DFT results

formula; space group; case; method; remark; theoretical energy band gap [eV]
monoclinic PSbSnZn; Cc; (010) surface plane, 8.4 Å film; vdW-DF-C09; -; 0.5
cubic BiZr; P213; (001) surface plane, 5.8 Å film; hybrid DFT (HSE06); -; 0.0
MnPt3Cu; Cmcm; (001) surface, 3.9 Å film; hybrid DFT (HSE06); not the ground state; 0.0
PtSeTe; C2/m; (010) surface, 8.0 Å film; hybrid DFT (HSE06); -; 0.0